Simulation summary

According to r2SCAN, NbRh5Ge (space group P4/mmm, no. 123) has an electrons per atom (filled shells, Nb 4d) of 4.0, a band centre from the Fermi level (filled shells, Nb 4d) of -2.99 eV, an electrons per atom (filled shells, Rh 4d) of 8.2, a band centre from the Fermi level (filled shells, Rh 4d) of -2.69 eV, an electrons per atom (filled shells, Ge 4s) of 1.3 and a band centre from the Fermi level (filled shells, Ge 4s) of -9.57 eV. According to r2SCAN+rVV10, Fr2H2Se (space group C2/c, no. 15) has a field gradient Vzz (Fr) of 3.14 ×10²¹ V/m², a field gradient's asymmetry (Fr) of 0.29, a field gradient Vzz (H) of 3.11 ×10²¹ V/m², a field gradient's asymmetry (H) of 0.00, a quadrupole coupling size (H) of 0.215 MHz and a highest NQR line (H) of 0.161 MHz. According to r2SCAN+rVV10, CsLaCuCl5 (space group C2/c, no. 15) has a hole mass (along b) of 13 m_e, a hole mass (normal to the bc plane) of 14 m_e and a hole mass (along c) of 48 m_e. At the r2SCAN shifted to the HSE06 gap level, AgAs3S5 (space group C2/m, no. 12) shows a refractive index at long wavelengths of 3.63, an electronic permittivity of 13.2, a refractive index at 589 nm of 4.54, a birefringence at long wavelengths of 0.477, a birefringence at 589 nm of 1.597 and an onset of direct absorption at 1 per μm of 1.02 eV.